Simulation summary

PBE+D3(BJ) predicts that trigonal NbWS3Se (P3m1) has a K0 of 60 GPa.
PET-OMAD-S+D3(BJ) (machine-learned potential) predicts that monoclinic Sn3SSe5 (Cm) has a K0 of 46 GPa.